Crystal	Case	Functional	Remark	Result
hydroxylated α-cristobalite SiO2(101) with 4.9 single silanols per nm²	reaction O-Mg(C5H5)* + O3 → O-Mg(C5H5O3)* (oxidant's insertion; following O-H* + MgCp2 → O-Mg(C5H5)* + CpH; the grafted Mg is bonded to one O and one OH of the surface), 1.63 nm² surface cell	r2SCAN+rVV10	other bonds change too	zero-point correction to the reaction energy (from the separated reactants to the product) 0.13 eV
amorphous In2O3	reaction In-O + CH3OH → In-OCH3 + H-O of one molecule with one In-O bond, at one 2.23 Å bond picked for a low transition state, with the attacked In bonded to 5 O, and the leaving O to 4 In at angles of 95°, 109° and 111° to the bond	r2SCAN+rVV10	a learned potential made the glass; other bonds change too; the molecule falls apart with no barrier; includes a lasting rearrangement of the glass	zero-point correction to the reaction energy (from the free gas and the empty glass) 0.12 eV
pristine Pt(111) surface	reaction AlHMe2 → AlMe2* + H* (dissociative adsorption), 1.07 nm² surface cell	r2SCAN+rVV10	its electronic state is in doubt; other bonds change too	zero-point correction to the reaction energy (from the separated reactants to the product) 0.08 eV
Si3N4 (amorphous, surface NH2: 4.3 nm⁻², surface NH: 4.3 nm⁻²)	etch step (*N)2(*NH)Si(NH2) + HF(g) + H2O(g) → (*N)(*NH)SiF(NH2) + *NH + H2O(g) (HF breaking the Si-N back bond (to *N), with H2O as the proton's relay), Si site with initial Si-N bond lengths of 1.71, 1.71, 1.81 and 1.85 Å, cleavage of the 1.81 Å bond, 1.16 nm² surface cell	r2SCAN+rVV10	its edge-sharing tetrahedra may be unusually reactive; one patch of a glass that a learned potential made; one site of one small amorphous model; the surface is metastable, as it has a lower form	zero-point correction to the reaction energy (from the separated reactants to the separated products) 0.17 eV
c(4×4)β reconstruction of clean GaAs(001)	reaction GeH4(g) → GeH3* + H* (dissociative adsorption) at the two atoms of one dimer (bare As and bare As), central dimer of the block, 1.28 nm² surface cell	r2SCAN+rVV10	other bonds change too	zero-point correction to the reaction energy (from the separated reactants to the product) 0.02 eV
TiO2(110) (rutile, chlorinated, terminal Cl: 2.6 nm⁻², bridging Cl: 2.6 nm⁻²)	etch step *TiCl2 + HCl(g) → *TiCl2-Cl + H (on 1 O), where Cl is shared with Ti (HCl splitting its H-Cl bond), site with one Ti initially coordinated to four O (1.83, 1.84, 1.96, 2.01 Å) and two Cl (2.47, 2.50 Å), 1.15 nm² surface cell	r2SCAN+rVV10	includes the strain of a crowded layer; other bonds change too; sensitive to the slab's thickness; the product isn't quite the equation's	zero-point correction to the reaction energy (from the separated reactants to the product) 0.18 eV
clean AlN(10-10)	reaction ZnEt2 → ZnEt* + Et* (dissociative adsorption), 0.93 nm² surface cell	r2SCAN+rVV10	-	zero-point correction to the reaction energy (from the separated reactants to the product) 0.01 eV
amorphous phase of Na2Si2O5	reaction Si-O + HF → Si-F + H-O of one molecule with one Si-O bond, attack on Si with 4 O ligands, at one bond of length 1.57 Å selected for a low TS, leaving O attached to 1 Si and 3 Na at 94°, 99° and 127° relative to the bond	r2SCAN+rVV10	a learned potential made the glass; other bonds change too; the attacked bond doesn't fully break	zero-point correction to the reaction energy (from the free gas and the empty glass) 0.11 eV
fluorinated bixbyite Y2O3(111) at a bridging F coverage of 3.1 nm⁻²	etch step *YF + HCl(g) → *YF-Cl + H (on 1 O), where Cl is shared with Y and Y (HCl splitting its H-Cl bond), at a site with one Y that starts bonded to O at 2.21, O at 2.27, O at 2.30, O at 2.32, O at 2.34 and F at 2.40 Å, 1.94 nm² cell	r2SCAN+rVV10	-	zero-point correction to the reaction energy (from the separated reactants to the product) 0.16 eV
fluorinated wz-ZnO(10-10), 11.9 F nm⁻²	ligand transfer F* + B(NMe2)3 → NMe2* + BF(NMe2)2, which hands NMe2 to a top Zn atom (originally bonded to 4 F and 1 O), 1.34 nm² surface cell	r2SCAN+rVV10	other bonds change too; the product has a lower form; the surface is metastable, as it has a lower form	zero-point correction to the reaction energy (from the separated reactants to the separated products) 0.02 eV
H-terminated Ge(110) except at the reaction site	reaction GeH3* + H* → GeH2* + H2(g) (elimination from an adsorbed fragment; the group's H leaves with the other site's H) at two bonded surface atoms (Ge-GeH3 and Ge-H), 1.36 nm² surface cell	r2SCAN+rVV10	other bonds change too	zero-point correction to the reaction energy (to the separated products) -0.14 eV
Si(100) 2×1 with both atoms of every dimer bearing one F	etch step (*Ge)2(*SiF)SiF + F(g) → (*Ge)(*SiF)SiF2 + *Ge• (F• breaking the Si-Ge back bond, from the Si side; Ge in place of two of the site's Si neighbours), 1.18 nm² surface cell	r2SCAN+rVV10	its electronic state is in doubt	zero-point correction to the reaction energy (from the separated reactants to the product) 0.06 eV